DFT results

Calculations on the reaction Sc(cyclo[C(CH2)CHCHCHCH])(MeCp)* → Sc(MeCp)* + cyclo[C(CH2)CHCHCHCH]* on Al/Sc-terminated Al3Sc(111) with rev-vdW-DF2 (remark: DFT didn't follow the whole path) yield a transition-state Sc–C bond length for the bond being broken of 4.39 Å, a ν‡ (magnitude of the imaginary frequency, fixed slab) of 54 cm⁻¹, a net atomic Bader charges summed over the adsorbate in the transition state of -0.58 e and a zero-point energy correction to the forward activation energy of -0.02 eV.